## Mo5Ta3 (I4/mmm)
HSE06 results
electronic density of states near the Fermi level (within about 0.2 eV): 0.428 states/eV per atom

## MnNi2Zn (Fm-3m), (110) surface, 4.0 Å film
PBEsol+SOC results
electronic density of states near the Fermi level (within about 0.2 eV): 0.483 states/eV per atom
largest atomic spin magnetic moment: 3.866 μB
max. abs. orbital moment on a single atom: 0.024 μB

## paraelectric SbSI (Pnma), Hg substituting for Sb, 1 in 8
optB88-vdW results
remark: doubtful: it includes the strain energy of another functional's geometry
substitution energy: 1.93 eV

## Ir4FeRu4 (I4/mmm)
PBEsol results
average volume per atom: 13.4 Å^3/atom

## Sn2BaGe2 (I4/mmm), Sr(Ba) center, 1 of 5 replaced
optB88-vdW results
electronic density of states near the Fermi level (within about 0.4 eV): 0.389 states/eV per atom

## diamond cubic Si (Fd-3m), (311) surface, 6.6-Å-thick slab passivated with hydrogen
LDA results
ionisation energy: 5.30 eV

## ordered NbNiGe0.5Si0.5 (Pmc21), (010) surface, 14.2 Å thick layer
vdW-DF-cx results
electronic density of states near the Fermi level (within about 0.2 eV): 0.779 states/eV per atom

## PdPt3Hf2 (P4mm)
PBEsol results
lowest ω_opt(Γ) (< 0 if imaginary): 70.08 1/cm

## FeMn5 (P1)
PBEsol results
electronic density of states near the Fermi level (within about 0.4 eV): 1.301 states/eV per atom

## Zr3S2Se4, S(Se)⁰ center (site 2 of 2) in a sheet, calculated in a cell of 27 atoms
r²SCAN results
geometric thickness (center to center of the outermost atoms): 3.204 angstrom
mean radial shift ⟨Δr⟩ of the defect's first neighbours (negative if inward): -0.015 angstrom
maximum displacement of a host atom from its unrelaxed position: 0.021 angstrom

## ZnCd2SeTe2 (Cmc21), (010) surface, 11.4 Å thick layer
r²SCAN results
E_vac − E_CBM: 3.88 eV

## Ca2CdAs2 (Cmc21), (100) surface, 8.6 Å film
HSE06 results
mean distance to the closest neighbouring atom: 2.736 angstrom
slab thickness d between the centres of the outermost atoms: 6.995 angstrom
closest atom–atom distance: 2.599 angstrom